Compound	System	Functional	Remark	Result
the reaction cyclo[C(CHC)CHCHCHCH]* + O* → cyclo[C(CHC)CCHCHCH]* + OH* on Ru(0001)	-	optB88-vdW//rev-vdW-DF2	not checked against measurements	reaction energy (each species adsorbed separately) 1.37 eV
gaseous NiH(dmap)	name: (1-dimethylamino-2-propoxo)hydridonickel	ωB97M-V without VV10//ωB97X-D3(BJ)	-	dipole moment 4.47 D
HfF$_{4}$ (100)	reaction Hf(NMe2)* + F* + HNMe2(g) → Hf(NMe2)2* + HF(g) at a top Hf atom (originally bonded to 6 F), 1.52 nm^2 surface supercell	r2SCAN+rVV10	not checked against measurements; a state may be metastable	reaction energy of the ligand's uptake 0.99 eV
gaseous CoEt(CO)3	name: tricarbonyl(ethyl)cobalt	ωB97M-V//ωB97X-D3(BJ)	not checked against measurements	anion vertical detachment energy (the anion is rearranged) 2.30 eV